{"compound": "Sc4SeS3", "space_group": "Cmmm, No. 65", "method": "DFT-r2SCAN", "calculated density [g cm⁻³]": 4.01, "ΔE vs. competing phases [meV per atom]": 32, "crystal binding energy relative to isolated atoms [eV per atom]": 5.48, "N(EF) [per eV per atom]": 0.46}
{"compound": "ScCuAl4", "space_group": "I4/mmm, No. 139", "system": "(101) slab", "method": "DFT-r2SCAN", "surface energy per unit area [J m-2]": 1.43}
{"compound": "Sr3Lu4O9", "space_group": "R32", "method": "DFT-r2SCAN", "V/N [Å3/atom]": 15.3}
{"compound": "AgScHfO4", "space_group": "Pnma, No. 62", "method": "DFT-r2SCAN", "shear modulus [GPa]": 53, "tensile modulus [GPa]": 142}